hexagonal VMoS<sub>2</sub>Se<sub>2</sub> (P-6m2), neutral vacancy on the Mo sublattice, 24-atom cell, from the pure elements
functional: optB88-vdW
remark: doubtful: it includes the strain energy of another functional's geometry
energy of formation: 6.37 eV

W2Mo2S5Se3 (P3m1), neutral S vacancy (site 4 of 5), 36-atom cell, from the pure elements
functional: PET-OMat-S+D3(BJ) (machine-learned potential)
energy of formation: 3.78 eV